Calculations on Nb4C4N (space group Cm) with DFT (PBE) yield an average distance from N to its 4 nearest neighbors of 2.184 Å and an average distance from C to its 4 nearest neighbors of 2.186 Å.
With DFT (PBEsol), we obtain for Al3 Ga2 In3 N8 (space group Cm) an average distance from N to its 4 nearest neighbors of 2.013 Å.
With DFT (PBE), we obtain for As1 In4 N2 Sb1 (space group Pmm2) an average distance from N to its 4 nearest neighbors of 2.277 Å.
With DFT (PBEsol), we obtain for As1 Ga1 In3 N3 (space group Pm) an average distance from N to its 4 nearest neighbors of 2.156 Å and an average distance from As to its 4 nearest neighbors of 2.514 Å.